Computed values

formula  symmetry  functional  result
C14H14ClNO4  P-1  r2SCAN+rVV10  dNN(C–H) 1.08 angstrom; dNN(C–O) 1.21 angstrom; dNN(C–N) 1.30 angstrom; dNN(C–C) 1.38 angstrom; dNN(C–Cl) 1.75 angstrom
Cs3Pm2SmTe6  No. 12  r2SCAN+rVV10  dNN(Sm–Te) 3.16 angstrom; dNN(Pm–Te) 3.17 angstrom; dNN(Cs–Te) 3.78 angstrom
La2Mn3RhP4  No. 115  DFT-r2SCAN  dNN(Mn–P) 2.39 angstrom; dNN(Rh–P) 2.39 angstrom; dNN(La–P) 3.15 angstrom
Mg2InSn3  P4/mmm  DFT-r2SCAN  dNN(Mg–Sn) 3.16 angstrom; dNN(In–In) 3.26 angstrom
Ca4Ag2Sn  No. 166  DFT-r2SCAN  dNN(Ca–Ag) 3.16 angstrom; dNN(Ca–Sn) 3.25 angstrom
AgV2Cl8  No. 12  r2SCAN+U+rVV10  dNN(V–Cl) 2.16 angstrom; dNN(Ag–Cl) 2.59 angstrom
Ta4W3  I4/mmm  DFT-r2SCAN  dNN(W–W) 2.75 angstrom; dNN(Ta–W) 2.78 angstrom
MgV3(SO4)6  No. 1  r2SCAN+U  dNN(S–O) 1.44 angstrom; dNN(V–O) 1.89 angstrom; dNN(Mg–O) 2.04 angstrom
LaZnFeSnO6  No. 7  r2SCAN+U  dNN(Fe–O) 1.89 angstrom; dNN(Zn–O) 1.96 angstrom; dNN(Sn–O) 2.01 angstrom; dNN(La–O) 2.34 angstrom
BiNbO4  C2/c  DFT-r2SCAN  dNN(Nb–O) 1.91 angstrom; dNN(Bi–O) 2.31 angstrom
BaBiS3  P212121  r2SCAN+rVV10  dNN(S–S) 2.11 angstrom; dNN(Bi–S) 2.55 angstrom; dNN(Ba–S) 3.09 angstrom
InSnSbS  R3m  r2SCAN+rVV10  dNN(In–S) 2.56 angstrom; dNN(Sn–S) 2.76 angstrom; dNN(In–Sb) 2.86 angstrom
Ba4LaPd3O12  No. 12  DFT-r2SCAN  dNN(Pd–O) 1.94 angstrom; dNN(La–O) 2.31 angstrom; dNN(Ba–O) 2.72 angstrom
MgZnGa  P-6m2  DFT-r2SCAN  dNN(Zn–Ga) 2.48 angstrom; dNN(Mg–Ga) 2.97 angstrom
Ba8Bi5F  No. 82  r2SCAN+rVV10  dNN(Ba–F) 3.26 angstrom; dNN(Ba–Bi) 3.44 angstrom
K2NpZr2S6  No. 12  r2SCAN+rVV10  dNN(Zr–S) 2.60 angstrom; dNN(Np–S) 2.76 angstrom; dNN(K–S) 3.10 angstrom
C30H40FeN2S6  No. 2  r2SCAN+rVV10  dNN(H–C) 1.09 angstrom; dNN(N–C) 1.36 angstrom; dNN(C–C) 1.40 angstrom; dNN(C–S) 1.66 angstrom; dNN(Fe–C) 2.05 angstrom
Li3Ni2H7  No. 139  DFT-r2SCAN  dNN(Ni–H) 1.59 angstrom; dNN(Li–H) 1.95 angstrom
Nb3PTe3  No. 176  DFT-r2SCAN  dNN(Nb–P) 2.58 angstrom; dNN(Nb–Te) 2.75 angstrom
LaTiIr2Al  No. 119  DFT-r2SCAN  dNN(Ir–Al) 2.55 angstrom; dNN(Ti–Ir) 2.55 angstrom; dNN(La–Ir) 3.20 angstrom
C16H10Cl2N2O4  No. 14  r2SCAN+rVV10  dNN(H–N) 1.06 angstrom; dNN(C–H) 1.08 angstrom; dNN(C–O) 1.24 angstrom; dNN(C–C) 1.38 angstrom; dNN(C–Cl) 1.74 angstrom
TiV2Cu  No. 99  DFT-r2SCAN  dNN(V–V) 2.57 angstrom; dNN(Ti–Cu) 2.65 angstrom
Ta2MoTe6  No. 8  r2SCAN+rVV10  dNN(Mo–Te) 2.75 angstrom; dNN(Ta–Te) 2.78 angstrom
ScZrIn2  No. 65  DFT-r2SCAN  dNN(Sc–In) 3.14 angstrom; dNN(Zr–In) 3.14 angstrom
Tl3Ca2USe6  No. 12  r2SCAN+rVV10  dNN(U–Se) 2.76 angstrom; dNN(Ca–Se) 2.94 angstrom; dNN(Tl–Se) 3.24 angstrom
C6H14N8NiO2  No. 14  r2SCAN+rVV10  dNN(N–H) 1.01 angstrom; dNN(C–H) 1.09 angstrom; dNN(O–N) 1.24 angstrom; dNN(N–N) 1.30 angstrom; dNN(C–N) 1.32 angstrom; dNN(Ni–N) 1.84 angstrom
Rb2NaCrO4  No. 4  r2SCAN+U  dNN(Cr–O) 1.69 angstrom; dNN(Na–O) 2.27 angstrom; dNN(Rb–O) 2.82 angstrom
HgInVI6  No. 149  r2SCAN+U+rVV10  dNN(V–I) 2.86 angstrom; dNN(In–I) 2.93 angstrom; dNN(Hg–I) 3.21 angstrom
CsKCoI4  No. 11  r2SCAN+U+rVV10  dNN(Co–I) 2.60 angstrom; dNN(K–I) 3.50 angstrom; dNN(Cs–I) 3.76 angstrom
RbK2CeI6  No. 146  r2SCAN+U  dNN(Ce–I) 3.17 angstrom; dNN(K–I) 3.48 angstrom; dNN(Rb–I) 3.59 angstrom
LaNiSi  No. 109  DFT-r2SCAN  dNN(Ni–Si) 2.36 angstrom; dNN(La–Ni) 3.06 angstrom
Ba5Ca3  P4/mmm  DFT-r2SCAN  dNN(Ba–Ca) 4.15 angstrom